rhombohedral InSn₄Sb₅ [R3m, no. 160] by r2SCAN+rVV10 -> rigidity modulus 26 GPa, elastic modulus 66 GPa
hexagonal DyZnGa [P6₃mc, no. 186] by DFT (r2SCAN) -> rigidity modulus 65 GPa, elastic modulus 155 GPa
SiSe2 [I-42d] by DFT (r2SCAN) -> mass density 3.89 g/cm3, ΔE vs. competing phases 17 meV/atom, crystal binding energy relative to isolated atoms 3.75 eV atom⁻¹; vs experiment: SiSe2 (Ibam): density = 3.65 g/cm³; SiSe2 (phase not stated): cohesive energy = 3.61 eV per atom (heats of formation)
cinnabar-type mercury selenide by a thermal average over PBEsol's bands (fitted to HSE06's, with spin-orbit coupling) -> hole transport effective mass m*_σ from HSE06 bands 1.741 m0